Computed values

According to r2SCAN meta-GGA, EuOBr (P4/nmm, No. 129) has a density of 6.35 g/cm³, an energy above competing phases of -96 meV/atom, a cohesive energy of 4.81 eV/atom and a states at Fermi level of 0.27 per eV per atom. Measurements on EuOBr (P4/nmm) find a density of 6.67 g/cm³.

According to a fit to the RPA's screening (on r2SCAN's bands), HgZn3Se4 (P-43m) has an inverse range of the screening of 1.20 Å⁻¹.